| Formula | Symmetry | Functional | Electron effective mass [electron masses] |
|---|---|---|---|
| ordered InP0.4As0.6 | Imm2 | rSCAN | 0.03 |